Computed values

Q: What does r2SCAN-D4/SMD//B3LYP-D4 with no outer waters give for the aqueous conversion of [NiBr2(H2O)4] (octahedral, triplet) to [NiBr2(H2O)3] (square pyramidal, triplet) (liquid water as the balancing species) (remark: not checked against measurements)?
A: The standard Gibbs energy change at 25 °C is 21.0 kJ/mol.

Q: What does r2SCAN-D4/SMD//B3LYP-D4 with no outer waters give for the aqueous conversion of [Pb(CH2N5)2(H2O)3] (roughly square pyramidal, singlet, ligand bound by 2 ring N) to [Pb(CH2N5)(CH3N5)(OH)] (trigonal pyramidal, singlet, ligand bound by 2 ring N, protonated at ring N) (balanced by liquid water; ligand, in any protonation state: 5-aminotetrazolate) (remark: not checked against measurements)?
A: The standard Gibbs energy change at 25 °C is -4.9 kJ/mol.